First-principles data

N,N'-diisopropylacetamidine adsorbed on α-cristobalite SiO2(101) with 4.9 single silanols per nm² (undissociated, 0.61 molecules/nm²) was studied in ωB97M-V//r2SCAN+rVV10 (remark: the same calculation in r2SCAN+rVV10 missed its lab check), where its adsorption energy (negative if bound) equals -1.19 eV.
amorphous HfO₂ bearing 6.7 OH per nm², with adsorbed HCOOH (undissociated, 0.84 molecules/nm²) was studied in rev-vdW-DF2//r2SCAN+rVV10 (remark: not checked against measurements; one small patch, and a learned potential made the glass; at best metastable, as a reacted form is lower in r2SCAN+rVV10), where its adsorption energy (negative if bound) equals -1.07 eV.
Within rev-vdW-DF2//r2SCAN+rVV10, RuO4 adsorbed on Si(100)-(2×1), with one Cl on each dimer atom (coverage 0.85 per nm², intact) (remark: not checked against measurements; at best metastable, as a reacted form is lower in r2SCAN+rVV10; a bond of the surface opens) is found to have an adsorption energy (negative if bound) of -1.46 eV.
N₂ adsorbed on an amorphous Al₂O₃ surface carrying 7.2 F per nm² (undissociated, 0.90 molecules/nm²) was studied in r2SCAN+rVV10 (remark: not checked against measurements; one small patch, and a learned potential made the glass; the surface is metastable, as it has a lower form), where its adsorption energy (negative if bound) equals -0.40 eV.
Co(CO)₃(NO) adsorbate on the clean (110) surface of molybdenum (undissociated, 0.89 molecules/nm²) was studied in rev-vdW-DF2 (remark: the same calculation in r2SCAN+rVV10 missed its lab check), where its adsorption energy (negative if bound) equals -5.39 eV.
Within r2SCAN+rVV10//rev-vdW-DF2, the C₂H₆/Ru(0001) adsorption system (remark: the same calculation in rev-vdW-DF2 missed its lab check) is found to have an adsorption energy E_ads (negative = bound) of -0.38 eV and a ΔE_f [CH₄(g)/H₂(g) reference] of 0.43 eV.
Within RPBE-D3//r2SCAN+rVV10, AlMe2Cl adsorbed on bare β-Ga2O3(010) (undissociated, 0.73 molecules/nm²) (remark: not checked against measurements; counts from the monomer, though the vapour can be largely dimers; the surface is metastable, as it has a lower form; at best metastable, as a reacted form is lower in r2SCAN+rVV10) is found to have an adsorption energy (negative if bound) of -2.28 eV.
Within r2SCAN+rVV10//rev-vdW-DF2, Ti(CH3)2Cp2 adsorbed on Si-terminated TiSi(210) (axes b < c < a) (remark: the same calculation in rev-vdW-DF2 missed its lab check) is found to have an adsorption energy E_ads (negative = bound) of -1.13 eV and a formation energy referenced to solid Ti and gas-phase CH₄ and H₂ of 11.61 eV.
SiF₄ on mixed F/NH-terminated β-Si₃N₄(0001), 6.0 F and 6.0 NH per nm² (undissociated, 0.67 molecules/nm²) was studied in rev-vdW-DF2//r2SCAN+rVV10 (remark: not checked against measurements), where its adsorption energy (negative if bound) equals -0.25 eV.
Within HSE06-D3//r2SCAN+rVV10, SiMe3Cl adsorbed on hydroxylated wurtzite ZnO(0001), with 5.6 bridging OH per nm² (undissociated, 0.92 molecules/nm²) (remark: not checked against measurements; the slab has an unscreened polarization field; at best metastable, as a reacted form is lower in r2SCAN+rVV10) is found to have an adsorption energy (negative if bound) of -0.68 eV.